First-principles data

Calculations on nitrogen at the oxygen position in m-ZrO2 (on the O site with 3 Zr neighbours at a mean 2.09 Å, net spin 1 μB at charge +2 and 0 μB at charge +1, in a metastable form at charge +1) with HISS (remark: it has rearranged away from the named sites; one charge is never the lowest (negative U); the host also self-traps holes; from an extrapolated curve; such barriers missed their lab check, and real ones can be far lower) yield a classical capture barrier from the configuration-coordinate curves (hole capture at charge +1) of 0.15 eV.

Calculations on an N atom (bonded to 5 Ta at 2.03 to 2.17 Å; 3.2 Å from the defect's centre; 2.7 Å into the electrode from the electrode's outer plane) at interstitial O (3.3 Å into the electrode from the electrode's outer plane) in a stack of amorphous SiO2 between TaN(001) electrodes with 4.0 more O per nm² with LAK ΔSCF on r²SCAN geometries (remark: atoms' shifts narrowly missed their lab check; one small model of the interface; includes a wider rearrangement of the stack) yield a core-level N 1s binding-energy shift (relative to the same atom without the defect) of -1.43 eV.

With r2SCAN, we obtain for an O atom (bonded to 1 In and 3 Zn; 3.48 Å from the defect) at interstitial H (charge +1; as a hydroxyl; nearest metals Zn at 2.5 Å, In at 2.6 Å, Zn at 2.6 Å, Zn at 2.6 Å and In at 3.0 Å) in amorphous In-Zn oxide (In:Zn = 1:2) (remark: not checked against measurements; a learned potential made the glass; includes a lasting rearrangement of the glass; without the cell's charged background, about 0.2 eV higher per unit of positive charge; with the core hole its sign may differ) an initial-state O 1s binding-energy shift (relative to its element's mean in the defect-free film) of -0.04 eV and an initial-state O 1s binding-energy shift (relative to the same atom without the defect) of 0.55 eV.

Calculations on the reaction SiBr3N(CH3)2* → SiBr2N(CH3)2* + Br* on Si-terminated ZrSi2(021) (axes c < a < b) with optB88-vdW//rev-vdW-DF2 (remark: not checked against measurements) yield a reaction energy (each species adsorbed separately) of -1.51 eV.